DFT (r2SCAN) predicts that 1.4×10²¹ cm⁻³ Mg-doped GaAlAs2 (P-4m2 host, Al-site dopant fraction 12.5%) (ordered alloy, periodic array of neutral dopants, at the undoped r2SCAN lattice, no spin-orbit coupling) (remark: not checked against measurements) has a shift of the valence band edge on doping (aligned at the host's cores) of 0.108 eV, a spectral weight kept by the valence band edge of 95 %, a share of the valence band edge on Mg of 0.9 %, a shift of the conduction band edge on doping (aligned at the host's cores) of 0.071 eV, a spectral weight kept by the conduction band edge of 98 % and a share of the conduction band edge on Mg of 0.2 %. rev-vdW-DF2 predicts that the reaction CH2OH* → HCHO* + H* on N-terminated ε-TaN(10-11) (remark: this method missed its lab check) has an activation barrier from the adsorbed reactant of 0.36 eV. DD-PBE0 on HSE06 geometries predicts that Ca on Ga's site in β-Ga2O3 [C2/m] (charge +1, spin 1, on the Ga site with 6 O at a mean 2.00 Å, about C1 symmetry, nucleus: Ca with 6 O at 2.16 to 2.31 Å, part of the defect, 2.31 Å from the atom with the most spin) (remark: the isotropic part lacks core polarization) has an isotropic ⁴³Ca hyperfine coupling a of 1.62 MHz and an axial ⁴³Ca hyperfine coupling b (A∥ = a + 2b) of -0.34 MHz. RPBE//rev-vdW-DF2 predicts that the reaction 5/2 AlH3(N(CH3)3)(g) + 1/4 [CuCl]4(g) → CuAl2(s) + 1/2 AlHCl2(g) + 5/2 N(CH3)3(g) + 7/2 H2(g) (remark: this method missed its lab check, putting depositions too far uphill) has an electronic reaction energy of -1.72 eV, a reaction free energy with each gas at 1 bar (200 °C) of -4.00 eV, a reaction free energy with each gas at 1 bar (300 °C) of -4.44 eV and a reaction free energy with each gas at 1 bar (400 °C) of -4.88 eV. r2SCAN+rVV10 on r2SCAN geometries predicts that one impact of a neutral 50 eV Xe atom on bare Si(100), with buckled dimers (p(2×2)) (incident along the normal, aimed at a point 0.1 Å from the highest Si atom, on a line that passes 0.10 Å from Si at the top and 1.82 Å from Si 1.4 Å below the top, slab at 0 K) (remark: not checked against measurements; the slab is thin for this impact; not converged with the k-mesh; one trajectory, not a mean) has a lasting energy change (of the relaxed slab holding the Xe and whatever left it, at rest, over the untouched slab and the free projectile) of 15.25 eV. r2SCAN + one-dimensional multiphonon theory with HSE06 coupling gives a vacancy of Ga next to interstitial H in zinc-blende GaAs [F-43m] (net spin 1 μB at charge -1 and 0 μB at charge -2) (remark: from an extrapolated curve; other routes probably dominate; such values missed their lab check badly, and real capture can be far faster) a direct multiphonon capture cross-section at 300 K (hole capture at charge -2) of 3.5e-16 cm². rev-vdW-DF2 predicts that the band of the O-H stretch of hydrogen-bonded OH bonded to Si (one mode per cell) at the reacting site after the step O-HfI3* + NH3 → O-HfI2(NH2)* + HI (earlier: HfI4 binds at O-H and loses I as HI) on SiO2(101) (α-cristobalite, 4.9 single silanols/nm²) (1.6 nm² cell) (remark: the product may have lower forms) has a mean length of the stretching bonds of 1.007 Å. DFT (r2SCAN) gives a Si dangling bond (backed by three Si) near the interface of HfSiO4 on Si(001) (0.6 Å into the Si from interface 1, the upper (001) face of Si against HfSiO4, total charge 0, reaction: among the atoms of Si• + HCl, a step that breaks Cl-H and forms Si-H) (remark: one path at one site in one model; not checked against measurements) an energy of the initial state relative to the neutral dangling bond alone and HCl in the gas of 0.44 eV. optB88-vdW//rev-vdW-DF2 predicts that the reaction Rh(Me-amd)(CO)2* → Rh(CO)2* + Me-amd* on Rh(111) precovered with 10.2 Si per nm² (1.57 nm² cell, Me-amd: N,N'-dimethylacetamidinate) (remark: the same calculation in rev-vdW-DF2 missed its lab check on clean surfaces' barriers; the surface itself rearranges) has an activation barrier from the adsorbed reactant of 0.07 eV and an energy of the transition state relative to the gas-phase reactant of -3.40 eV. PBEsol ΔSCF on r2SCAN+rVV10 geometries gives a C atom (in C5HF6O2; bonded to O and 2 C; one of 2 alike) of reacted hexafluoroacetylacetone (enol) (split into C5HF6O2 (on Hf) and H (on O)) on hydroxylated m-HfO2(001) slab with 7.6 bridge-bonded OH per nm² of surface (coverage 0.95 per nm²) (remark: its lab check passed, but had no case like this; other products may be lower; less sure, as electrons probably drifted into a level that the hole pulls down) a core-level C 1s binding energy (from the vacuum level of the adsorbate-free surface, calibrated to one measured line) of 292.42 eV. optB88-vdW//rev-vdW-DF2 gives the reaction 3 Mo((CH3)3CN)2(N(CH3)2)2(g) + SiHCl3(g) → Mo3Si(s) + 6 CH3C(CH2)CH3(g) + 6 CH3NCH2(g) + 5 H2(g) + 3 N2(g) + 3 HCl(g) (remark: this method missed its lab check, putting depositions too far uphill) an electronic reaction energy of 13.47 eV, a reaction free energy with each gas at 1 bar (200 °C) of -2.17 eV, a reaction free energy with each gas at 1 bar (300 °C) of -4.95 eV and a reaction free energy with each gas at 1 bar (400 °C) of -7.74 eV. rev-vdW-DF2 gives CCHCO* → CHC* + CO* on Pt(111) (remark: not checked against measurements) a reaction energy (each species adsorbed separately) of 0.00 eV.